First-principles data

formula  symmetry  theory  remark  maximum zone-center phonon frequency (no LO-TO splitting) [cm-1]
LaNaOS  P4/nmm  optB88-vdW  without LO-TO splitting  479
TaTiCrRu  P4mm  PBEsol  without LO-TO splitting  320